Computed values

With HSE06-D3(BJ)//r²SCAN+rVV10, we obtain for the reaction N-H* + SiCl4 → N-SiCl3* + HCl (first ligand exchange) on NH2/H-terminated AlN(10-10), with one NH2 per surface Al and one H per surface N (0.93 nm² supercell) (remark: not checked against measurements) an adsorption energy before reaction, E(adsorbed) − E(separated) of -1.24 eV, an E_rxn (separated products vs. separated reactants) of -0.42 eV, a reaction energy ΔE, separated reactants → adsorbed products (before desorption) of -0.89 eV and a ΔE_des of the gaseous product of 0.47 eV.
With DD-PBE0 on HSE06 geometries, we obtain for aluminum on the zirconium site complexed with lanthanum on the hafnium site (Al(Zr)–La(Hf)) in ordered Hf0.5Zr0.5O2 (space group Pc) (polar orthorhombic phase, Hf and Zr in alternate (001) planes, charge -1, spin 1/2, about C1 symmetry, nucleus: Zr with 7 O at 2.02 to 2.36 Å, 3.66 Å from the atom with the most spin) (remark: this charge is never the stable one; the isotropic part is numerically unsure by about 3 MHz; the isotropic part lacks core polarization) a ⁹¹Zr isotropic hyperfine coupling constant of 1.36 MHz.
With r²SCAN molecular dynamics, we obtain for the recoil ejection of Cu from the surface of clean Cu(111) + 9.1 O/nm² (surface-normal outward recoil, Cu with 6 Cu-Cu / 2 Cu-O bonds to the surface, 0.75 Å below the topmost atom, lateral cell 0.66 nm², 0 K) (remark: not checked against measurements; may be off, as the trajectory didn't conserve energy well) an estimated outward kinetic energy of the ejected Cu atom after a recoil of 7.825 eV of 0.54 eV.
Calculations on copper on the gallium site (Cu(Ga)) in GaAs (gallium arsenide) (M_tot = 2 μ_B at q = 0, M_tot = 1 μ_B at q = -1) with DFT-r2SCAN (remark: depends on the cell's size; from an extrapolated curve; such barriers missed their lab check, and real ones can be far lower) yield a classical electron-capture energy barrier from the crossing of the configuration-coordinate curves, initial charge 0 of 2.11 eV and a classical activation energy for hole capture at charge -1, from the CC diagram of 0.10 eV.
Calculations on atomic B on the Si-terminated hexagonal MoSi2(10-11) surface (1.4 B/nm², most stable site) with RPBE on rescaled rev-vdW-DF2 geometries (remark: the same calculation in rev-vdW-DF2 missed its lab check on pure metals) yield an energy of adsorption per boron atom from BH3 gas with 3/2 H2 gas given off (negative for an exothermic process) of -0.66 eV.
Calculations on gaseous La(OEt)3⁺ (doublet, cation of: triethoxolanthanum) with ωB97X-D3(BJ) yield a La Hirshfeld charge of 1.14 e, a least positive Hirshfeld charge on one ethoxo ligand of -0.23 e, a most positive Hirshfeld charge on one ethoxo ligand of 0.31 e, a Hirshfeld spin density on La of 0.01, a lowest Hirshfeld spin population on one ethoxo ligand of 0.01 and a highest Hirshfeld spin population on one ethoxo ligand of 0.97.
With RPBE, we obtain for W substituting for Al at the Σ5 (310)[001] symmetric tilt grain boundary in θ-CuAl2 (one solute atom per 0.91 nm²) (remark: not checked against measurements) an effect of solute on work of separation, per solute atom, Rice-Wang (positive = cohesion-enhancing, negative = embrittling), without solute rearrangement to other surface sites of 0.90 eV.
Calculations on the rearranged defect that began as C on Pt's site in Pt2Si (diplatinum silicide) (space group I4/mmm) with DFT-r2SCAN (remark: a host atom left its site as it relaxed) yield a defect relaxation volume (216-site supercell) of -6.0 Å^3, a distance from the point-defect atom to the closest silicon atom of 1.90 angstrom, a distance between the C defect atom and the centre of its original site of 0.78 angstrom and a QTAIM charge of the C defect atom of -1.93 e.
With transition-state theory on rev-vdW-DF2//r²SCAN+rVV10, we obtain for the reaction Sb(CH3)3(g) → Sb(CH3)2* + CH3* (dissociative adsorption; Sb(CH3)2 goes to the Si rest atom and CH3 to the Si adatom) at an adatom and the nearest rest atom (bare Si and bare Si) on clean Si(111)-(2×2) adatom reconstruction (1.54 nm² supercell) (remark: r2SCAN+rVV10 missed its lab check on barriers; a spin crossing wasn't calculated; the path was followed in a higher electronic state; the surface has already gained unpaired spins) a log10(k/s⁻¹) from the adsorbed state at 400 °C of 7.3, a log10(k/s⁻¹) from the adsorbed state at 600 °C of 8.6, a log10(k/s⁻¹) from the adsorbed state at 800 °C of 9.4 and a log10(k/s⁻¹) from the adsorbed state at 1000 °C of 10.0.
Calculations on gaseous Al(OMe)2 (name: dimethoxoaluminium) with binary-encounter-Bethe (BEB) theory on Hartree-Fock orbitals with an ωB97M-V threshold (remark: this method missed its lab check) yield a peak electron-impact TICS of 11.3 Å².
With r²SCAN on r²SCAN+rVV10 geometries, we obtain for a surface Ru atom (bonded to 3 H and 9 Ru, and to Si of the adsorbate; 0.1 Å above the adsorbate-free surface's top heavy atom) beside intact adsorbed SiH3(NMe2) on Ru(0001), with a full layer of H in fcc hollows (coverage 0.99 per nm²) a Ru Bader charge (ground state) of 0.21 e and an atoms-in-molecules (AIM) charge on Ru with the core vacancy present and its charge counted of -0.09 e.
With r²SCAN on r²SCAN+rVV10 geometries, we obtain for a surface O atom (bonded to Si, and to B of the adsorbate; 0.1 Å below the adsorbate-free surface's top heavy atom; one of 2 alike) beside the adsorbed product of the step O-H* + O-BCl2* → (O)2BCl* + HCl (earlier: BCl3 binds at O-H and loses Cl as HCl) on α-cristobalite SiO2(101) with 4.9 Q³ silanols/nm² (adsorbed at a surface density of 0.61 × 10¹⁴ per cm²) (remark: the product may have lower forms) an O Bader charge (ground state) of -1.60 e, an atoms-in-molecules (AIM) charge on O with the core vacancy present and its charge counted of -0.90 e and a spread of the O 1s initial-state shifts across like atoms (highest minus lowest) of 0.21 eV.